Computed values

ordered GeSe$_{0.25}$Te$_{0.75}$ (No. 65) / DFT-r2SCAN / formation energy per atom: -0.02 eV atom⁻¹
TaV$_2$N (No. 12) / DFT-PBEsol / formation energy per atom: -0.83 eV atom⁻¹
V5Ni (Cmmm) / DFT-HSE06 / formation energy per atom: -0.05 eV atom⁻¹
Ta$_3$Ge$_4$Si$_2$ (No. 21) / AM05 / formation energy per atom: -0.42 eV atom⁻¹
Zr4Te7Se (P3m1) / r²SCAN+rVV10 (remark: doubtful: it includes the strain energy of another functional's geometry) / formation energy per atom: -1.12 eV atom⁻¹
SnCo$_3$Ge$_2$ (No. 191) / DFT-PBEsol / formation energy per atom: -0.29 eV atom⁻¹
Pt2MgGa (P4/mmm) / DFT (LDA) / formation energy per atom: -0.74 eV atom⁻¹
Sb$_2$O$_2$Te (No. 139) / MACE-MPA-0 (machine-learned potential) / formation energy per atom: -0.88 eV atom⁻¹
WPt (Amm2) / OFR2 / formation energy per atom: -0.19 eV atom⁻¹
Ta3MoW4 (Cmmm) / DFT-HSE06 (remark: doubtful: it includes the strain energy of another functional's geometry) / formation energy per atom: -0.09 eV atom⁻¹
ordered Cd$_{0.25}$Hg$_{0.5}$Zn$_{0.25}$Te (No. 38) / vdW-DF3-opt2 (remark: doubtful: it includes the strain energy of another functional's geometry) / formation energy per atom: -0.25 eV atom⁻¹
Ca$_4$Ag (No. 87) / DFT (LDA) / formation energy per atom: -0.13 eV atom⁻¹